Within r²SCAN+U, tetragonal K2WF6 (P42/mnm, no. 136) is found to have an energy above the ground-state hull of 10 meV per atom and a crystallographic density D_x of 3.67 g/cc.